Computed values

Within the study of a defect in DD-RSH-CAM (with r2SCAN+rVV10's lattice and size correction), the hydrogen interstitial in Ca$_3$Cd$_2$O$_5$ (Immm, orthorhombic) is found to have a defect acceptor level above the VBM (DD-RSH-CAM) of 4.40 eV, a min(E$_T$ − E$_V$, E$_C$ − E$_T$) for the deepest defect level in DD-RSH-CAM of 0.10 eV, an interstitial H donor level below the CBM (DD-RSH-CAM) of 0.10 eV and a DD-RSH-CAM formation energy of H_i⁺ at the VBM referenced to H$_2$ gas of -2.07 eV.